interstitial H defect in the near-interface region of an amorphous HfO$_{2}$/monolayer WS$_{2}$ stack, monolayer WS$_{2}$, 0.4 Å from interface 2, O CN = 1 at q = +1, Hf CN = 1 at q = -1 by r2SCAN+rVV10 (remark: one site in one model; a metastable level in HSE06; the same calculation in HSE06 missed its lab check) → transition level above valence band of monolayer WS2 (0/-1) 0.84 eV